Computed values

The point defect Sn$_{Ti}$ (site 1 of 2) in HfTi$_{2}$Cr$_{2}$N$_{5}$ (R3m) (1 in 8) was studied in GGA-PBEsol, where its density of electronic states g(E) within roughly 0.4 eV on either side of the Fermi level equals 0.470 states/eV per atom, its spin polarisation near the Fermi level equals 18.74 %, its total spin moment per cell equals 17.68 Bohr magnetons and its maximum site-projected spin moment equals 2.160 Bohr magnetons.